{"formula": "ordered Ga0.25Al0.75P", "sg": "P-43m", "case": "K replacing Al (K_Al), atomically ordered alloy", "xc": "HSE06", "d_min(K–P), q = -1 [Å]": 2.73, "off-centre displacement of the K atom at charge -1 [Å]": 0.53, "d_min(K–P), q = -2 [Å]": 2.79, "off-centre displacement of the K atom at charge -2 [Å]": 0.47}